DFT results

Within GGA-PBE, TiVCSn (Pmm2) (at 10 GPa) is found to have a near-Fermi-level density of states (DOS, window half-width ≈ 0.2 eV) of 0.807 states/eV per atom.

A sheet of Hf2TiSe6 (+1% uniaxial strain in its plane, at right angles to a shortest lattice vector) was studied in GGA-PBEsol (remark: doubtful), where its near-Fermi-level density of states (DOS, window half-width ≈ 0.2 eV) equals 0.113 states/eV per atom.

zinc-blende CuCl (+4.5% strain along [110], no Poisson relaxation) was studied in GGA-PBE, where its lowest zone-center optical phonon frequency (negative if imaginary) equals 100.8 1/cm.

Within GGA-PBEsol, InSbNAs (R3m) is found to have a ρ of 5.527 g/cm3, a mean nearest-neighbour distance of 2.365 Å, an a-axis lattice constant of 3.647 Å, a lattice parameter c of 25.47 Å and a mean first-shell distance at the Sb site of 2.622 Å.